{"compound": "CuZnTe2", "space_group": "P3m1", "system": "(11-20) surface, 6.2 Å film", "method": "r2SCAN", "near-Fermi-level density of states (DOS, window half-width ≈ 0.2 eV) [states/eV per atom]": 0.738}
{"compound": "BaRhBiO6(11-20) slab", "space_group": "P312", "system": "thickness t = 5.4 Å", "method": "r2SCAN", "net spin moment [μB/atom]": 0.0}
{"compound": "hafnium trisulfide", "space_group": "P21/m", "system": "Co_S (site 1 of 3), 1/24 substitution", "method": "rVV10", "substitution energy E_sub [eV]": 1.9}
{"compound": "ScZrZn2", "space_group": "Cmcm", "system": "(010) surface, 9.3 Å film", "method": "r²SCAN+D3(BJ)-ATM", "surface energy per unit area [J/m^2]": 1.8}